First-principles data

crystal  symmetry  case  functional  remark  result
aluminium nitride (AlN)  P6₃mc, No. 186  wurtzite, uniaxial compression along [21̄1̄0], all other stress components relaxed  RPBE  not checked against measurements; in r2SCAN an instability sets in before the peak  theoretical compressive strength at the first true-stress peak 213.8 GPa; compressive engineering strain at peak stress 28 %
gallium monoarsenide (GaAs)  F4̄3m, No. 216  [110] compression with full transverse and shear relaxation  RPBE  not checked against measurements; in r2SCAN an instability sets in before the peak  theoretical compressive strength at the first true-stress peak 20.5 GPa; compressive engineering strain at peak stress 16 %
cobalt metal (Co)  P6₃/mmc, No. 194  [0001] compression with full transverse and shear relaxation  DFT-PBEsol  not checked against measurements  theoretical compressive strength at the first true-stress peak 57.8 GPa; compressive engineering strain at peak stress 16 %; ideal strength to Young's modulus ratio 0.139
carborundum (SiC)  P6₃mc, No. 186  4H, uniaxial compressive stress along [21̄1̄0]  DFT-PBEsol  not checked against measurements; in r2SCAN an instability sets in before the peak  theoretical compressive strength at the first true-stress peak 125.6 GPa; compressive engineering strain at peak stress 19.2 %
Ir  Fm-3m  in compression along [111], other stresses relaxed  RPBE  not checked against measurements; in r2SCAN an instability sets in before the peak  theoretical compressive strength at the first true-stress peak 94.1 GPa; compressive engineering strain at peak stress 14.6 %
gallium mononitride (GaN)  P6₃mc, No. 186  wurtzite, uniaxial compression along [101̄0], all other stress components relaxed  HSE06 on r2SCAN geometries  not checked against measurements  estimated ideal compressive strength σ_c (stress at the r2SCAN peak strain) 37.7 GPa
titanium(III) nitride (TiN)  Fm3̄m, No. 225  [111] compression with full transverse and shear relaxation  DFT (r2SCAN)  not checked against measurements  theoretical compressive strength at the first true-stress peak 72.8 GPa; compressive engineering strain at peak stress 19.3 %; ideal strength to Young's modulus ratio 0.159
silicon(IV) oxide (SiO₂)  P3₁21, No. 152  low-quartz structure, compression ∥ [0001], zero lateral and shear stresses  HSE06 on r2SCAN geometries  not checked against measurements; in r2SCAN an instability sets in before the peak  estimated ideal compressive strength σ_c (stress at the r2SCAN peak strain) 15.9 GPa
elemental silicon (Si)  Fd3̄m, No. 227  [100] compression with full transverse and shear relaxation  HSE06 on r2SCAN geometries  not checked against measurements; a rough estimate, from a coarse k-mesh  estimated ideal compressive strength σ_c (stress at the r2SCAN peak strain) 13.7 GPa
tantalum(III) nitride (TaN)  P6̄m2, No. 187  WC-type, uniaxial compression along [0001], other stress components relaxed  RPBE  not checked against measurements; in r2SCAN an instability sets in before the peak  theoretical compressive strength at the first true-stress peak 319.2 GPa; compressive engineering strain at peak stress 25 %
carbon (C)  Fd3̄m, No. 227  [110] compression with full transverse and shear relaxation  DFT-PBEsol  not checked against measurements  theoretical compressive strength at the first true-stress peak 438.8 GPa; compressive engineering strain at peak stress 22 %
ruthenium monoaluminide (RuAl)  Pm3̄m, No. 221  [110] compression with full transverse and shear relaxation  DFT (r2SCAN)  not checked against measurements; run without spin, though a magnetic state lies lower at the highest stress; in r2SCAN an instability sets in before the peak  theoretical compressive strength at the first true-stress peak 37.5 GPa; compressive engineering strain at peak stress 14 %; ideal strength to Young's modulus ratio 0.123